DFT results

With r2SCAN on r2SCAN+rVV10 geometries, we obtain for a C atom (bonded to 2 H, N and C; C-N 1.46 Å, C-C 1.53 Å; one of 3 alike) of intact adsorbed Hf(NEtMe)4 on clean β-Si₃N₄(0001) slab (areal coverage of 0.67 per square nanometer) (remark: the surface is metastable, as it has a lower form; partly dissociated, with a bond stretched by over 18%) a net Bader charge of the carbon atom in the ground state of 0.41 e, a final-state Bader charge of C, including the core-hole charge of -0.73 e, a Bader electron gain ΔN of the adsorbate in response to core ionization (overestimates the transferred charge) of 0.21 and a peak-to-peak variation of the initial-state carbon 1s shift among like atoms of 0.19 eV.
Calculations on a C atom (bonded to O and 2 C; one of 2 alike) of intact adsorbed acetylacetone (enol) on hydroxylated (11̄02) surface of α-Al₂O₃ with OH coverages of 4.1 nm⁻² (terminal) and 4.1 nm⁻² (bridging) (areal coverage of 0.82 per square nanometer) with r2SCAN on r2SCAN+rVV10 geometries (remark: at best metastable, as a reacted form is lower) yield a net Bader charge of the carbon atom in the ground state of 0.81 e.